DFT results

Within r2SCAN, trigonal Ga5La3O14Pt [#150] is found to have a band gap pressure coefficient of 13.0 meV/GPa, a theoretical volumetric deformation potential of the energy gap of -1.84 eV, a theoretical direct-gap volume deformation potential a_V of -2.04 eV and a bulk modulus −V(∂P/∂V) of 142 GPa. stannite copper magnesium tin sulfide was studied in r2SCAN, where its band gap pressure coefficient equals 45.6 meV/GPa, its theoretical volumetric deformation potential of the energy gap equals -3.26 eV, its theoretical direct-gap volume deformation potential a_V equals -3.26 eV and its bulk modulus −V(∂P/∂V) equals 71.4 GPa. Within r2SCAN, AgScS2 [R3m] is found to have a band gap pressure coefficient of -40.6 meV/GPa, a theoretical volumetric deformation potential of the energy gap of 2.93 eV, a theoretical direct-gap volume deformation potential a_V of 1.78 eV and a bulk modulus −V(∂P/∂V) of 72.2 GPa. Within r2SCAN+rVV10, triclinic C36H36N2Si2 [#2] is found to have a band gap pressure coefficient of -74.5 meV/GPa, a theoretical volumetric deformation potential of the energy gap of 0.75 eV, a theoretical direct-gap volume deformation potential a_V of 0.71 eV and a bulk modulus −V(∂P/∂V) of 10.1 GPa. orthorhombic MnO5Se2 [#60] was studied in r2SCAN+U, where its band gap pressure coefficient equals -99.2 meV/GPa, its theoretical volumetric deformation potential of the energy gap equals 5.77 eV, its theoretical direct-gap volume deformation potential a_V equals 5.66 eV, its fractional change in magnetic moment per fractional change in volume equals 0.03 and its bulk modulus −V(∂P/∂V) equals 58.1 GPa. trigonal F6FeLiMn [#150] was studied in r2SCAN+U, where its band gap pressure coefficient equals -43.8 meV/GPa, its theoretical volumetric deformation potential of the energy gap equals 3.66 eV, its theoretical direct-gap volume deformation potential a_V equals 3.69 eV, its fractional change in magnetic moment per fractional change in volume equals 0.09 and its bulk modulus −V(∂P/∂V) equals 83.5 GPa. triclinic LuO6V2 [#2] was studied in r2SCAN+U, where its band gap pressure coefficient equals -18.8 meV/GPa, its theoretical volumetric deformation potential of the energy gap equals 1.99 eV, its theoretical direct-gap volume deformation potential a_V equals 2.17 eV, its fractional change in magnetic moment per fractional change in volume equals 0.43 and its bulk modulus −V(∂P/∂V) equals 105 GPa. Within r2SCAN, orthorhombic Ag2F4O2W [#60] is found to have a band gap pressure coefficient of -71.2 meV/GPa, a theoretical volumetric deformation potential of the energy gap of 3.45 eV, a theoretical direct-gap volume deformation potential a_V of 3.45 eV and a bulk modulus −V(∂P/∂V) of 48.4 GPa. orthorhombic F11FeSn2 [#72] was studied in r2SCAN+U, where its band gap pressure coefficient equals 47.3 meV/GPa, its theoretical volumetric deformation potential of the energy gap equals -3.86 eV, its theoretical direct-gap volume deformation potential a_V equals -3.95 eV, its fractional change in magnetic moment per fractional change in volume equals 0.01 and its bulk modulus −V(∂P/∂V) equals 81.7 GPa. rhombohedral MoSTe [#160] was studied in r2SCAN+rVV10, where its band gap pressure coefficient equals -66.3 meV/GPa, its theoretical volumetric deformation potential of the energy gap equals 2.75 eV, its theoretical direct-gap volume deformation potential a_V equals -0.73 eV and its bulk modulus −V(∂P/∂V) equals 41.4 GPa. NaMgCoH6 [F-43m] was studied in r2SCAN, where its band gap pressure coefficient equals 6.0 meV/GPa, its theoretical volumetric deformation potential of the energy gap equals -0.35 eV, its theoretical direct-gap volume deformation potential a_V equals -0.35 eV and its bulk modulus −V(∂P/∂V) equals 58.0 GPa. orthorhombic barium iodide [#62] was studied in r2SCAN+rVV10, where its band gap pressure coefficient equals -139 meV/GPa, its theoretical volumetric deformation potential of the energy gap equals 3.34 eV, its theoretical direct-gap volume deformation potential a_V equals 3.34 eV and its bulk modulus −V(∂P/∂V) equals 24.1 GPa. Within r2SCAN+rVV10, orthorhombic CsP7 [#57] is found to have a band gap pressure coefficient of -110 meV/GPa, a theoretical volumetric deformation potential of the energy gap of 1.88 eV, a theoretical direct-gap volume deformation potential a_V of 1.78 eV and a bulk modulus −V(∂P/∂V) of 17.1 GPa. rhombohedral Cd4KP3 [#166] was studied in r2SCAN, where its band gap pressure coefficient equals 13.6 meV/GPa, its theoretical volumetric deformation potential of the energy gap equals -0.57 eV, its theoretical direct-gap volume deformation potential a_V equals -0.57 eV and its bulk modulus −V(∂P/∂V) equals 42.2 GPa. Within r2SCAN+U, monoclinic MnNa2O8SrV2 [#14] is found to have a band gap pressure coefficient of -78.0 meV/GPa, a theoretical volumetric deformation potential of the energy gap of 5.57 eV, a theoretical direct-gap volume deformation potential a_V of 5.47 eV, a fractional change in magnetic moment per fractional change in volume of -0.03 and a bulk modulus −V(∂P/∂V) of 71.4 GPa. Within r2SCAN, NaBO2 [R-3c] is found to have a band gap pressure coefficient of 90.0 meV/GPa, a theoretical volumetric deformation potential of the energy gap of -4.43 eV, a theoretical direct-gap volume deformation potential a_V of -4.43 eV and a bulk modulus −V(∂P/∂V) of 49.2 GPa. Within r2SCAN+rVV10, orthorhombic CeCsSe4Si [#19] is found to have a band gap pressure coefficient of -6.3 meV/GPa, a theoretical volumetric deformation potential of the energy gap of 0.14 eV, a theoretical direct-gap volume deformation potential a_V of 0.14 eV, a fractional change in magnetic moment per fractional change in volume of 0.07 and a bulk modulus −V(∂P/∂V) of 21.5 GPa. monoclinic AgCa2S4Y [#10] was studied in r2SCAN, where its band gap pressure coefficient equals -52.7 meV/GPa, its theoretical volumetric deformation potential of the energy gap equals 3.56 eV, its theoretical direct-gap volume deformation potential a_V equals 2.69 eV and its bulk modulus −V(∂P/∂V) equals 67.5 GPa. Within r2SCAN, monoclinic ErLiO2 (remark: 4f levels left out) is found to have a band gap pressure coefficient of 66.6 meV/GPa, a theoretical volumetric deformation potential of the energy gap of -7.07 eV, a theoretical direct-gap volume deformation potential a_V of -6.96 eV and a bulk modulus −V(∂P/∂V) of 106 GPa. tetragonal Ba(OH)Cl·2H2O [#129] was studied in r2SCAN+rVV10, where its band gap pressure coefficient equals -52.6 meV/GPa, its theoretical volumetric deformation potential of the energy gap equals 1.61 eV, its theoretical direct-gap volume deformation potential a_V equals 1.61 eV and its bulk modulus −V(∂P/∂V) equals 30.6 GPa. monoclinic CoO4Te [#14] was studied in r2SCAN+U, where its band gap pressure coefficient equals 9.4 meV/GPa, its theoretical volumetric deformation potential of the energy gap equals -1.45 eV, its theoretical direct-gap volume deformation potential a_V equals -1.72 eV, its fractional change in magnetic moment per fractional change in volume equals 0.05 and its bulk modulus −V(∂P/∂V) equals 155 GPa. triclinic Gd4O12Zr3 [#2] was studied in r2SCAN, where its band gap pressure coefficient equals 2.0 meV/GPa, its theoretical volumetric deformation potential of the energy gap equals -0.33 eV, its theoretical direct-gap volume deformation potential a_V equals -0.49 eV, its fractional change in magnetic moment per fractional change in volume equals 0.02 and its bulk modulus −V(∂P/∂V) equals 165 GPa. orthorhombic lithium superoxide [#61] was studied in r2SCAN, where its band gap pressure coefficient equals -17.4 meV/GPa, its theoretical volumetric deformation potential of the energy gap equals 0.70 eV, its theoretical direct-gap volume deformation potential a_V equals 0.77 eV, its fractional change in magnetic moment per fractional change in volume equals 0.23 and its bulk modulus −V(∂P/∂V) equals 40.4 GPa. monoclinic AsCd2Ge2P3 [#5] was studied in r2SCAN, where its band gap pressure coefficient equals 91.1 meV/GPa, its theoretical volumetric deformation potential of the energy gap equals -6.42 eV, its theoretical direct-gap volume deformation potential a_V equals -6.42 eV and its bulk modulus −V(∂P/∂V) equals 70.5 GPa. Within r2SCAN, K2CuP2O7 [Pnma] is found to have a band gap pressure coefficient of 11.4 meV/GPa, a theoretical volumetric deformation potential of the energy gap of -0.35 eV, a theoretical direct-gap volume deformation potential a_V of -0.38 eV, a fractional change in magnetic moment per fractional change in volume of 0.00 and a bulk modulus −V(∂P/∂V) of 30.4 GPa. EuTmCuS3 [Cmcm] was studied in r2SCAN (remark: 4f levels left out; 4f moments left out), where its band gap pressure coefficient equals -36.1 meV/GPa, its theoretical volumetric deformation potential of the energy gap equals 2.28 eV, its theoretical direct-gap volume deformation potential a_V equals 0.58 eV, its fractional change in magnetic moment per fractional change in volume equals 0.02 and its bulk modulus −V(∂P/∂V) equals 63.0 GPa. Within r2SCAN, rhombohedral B15BaK7O30Y2 [#155] is found to have a band gap pressure coefficient of 35.5 meV/GPa, a theoretical volumetric deformation potential of the energy gap of -1.95 eV, a theoretical direct-gap volume deformation potential a_V of -1.82 eV and a bulk modulus −V(∂P/∂V) of 54.8 GPa. trigonal IrMnO6Zn [#163] was studied in r2SCAN+U, where its band gap pressure coefficient equals -9.2 meV/GPa, its theoretical volumetric deformation potential of the energy gap equals 1.35 eV, its theoretical direct-gap volume deformation potential a_V equals 1.12 eV, its fractional change in magnetic moment per fractional change in volume equals 0.30 and its bulk modulus −V(∂P/∂V) equals 147 GPa. Within r2SCAN+rVV10, orthorhombic AlAs2Cs2Rb [#72] is found to have a band gap pressure coefficient of 196 meV/GPa, a theoretical volumetric deformation potential of the energy gap of -3.39 eV, a theoretical direct-gap volume deformation potential a_V of -3.39 eV and a bulk modulus −V(∂P/∂V) of 17.3 GPa. Within r2SCAN+rVV10, monoclinic BiI6Y [#5] is found to have a band gap pressure coefficient of -134 meV/GPa, a theoretical volumetric deformation potential of the energy gap of 1.54 eV, a theoretical direct-gap volume deformation potential a_V of 0.96 eV and a bulk modulus −V(∂P/∂V) of 11.5 GPa. Within r2SCAN, Ca3ZnAl4O10 [Pca21] is found to have a band gap pressure coefficient of 21.3 meV/GPa, a theoretical volumetric deformation potential of the energy gap of -2.23 eV, a theoretical direct-gap volume deformation potential a_V of -2.23 eV and a bulk modulus −V(∂P/∂V) of 104 GPa. Ga2I3 [P21/c] was studied in r2SCAN+rVV10, where its band gap pressure coefficient equals -124 meV/GPa, its theoretical volumetric deformation potential of the energy gap equals 1.54 eV, its theoretical direct-gap volume deformation potential a_V equals 1.90 eV and its bulk modulus −V(∂P/∂V) equals 12.5 GPa.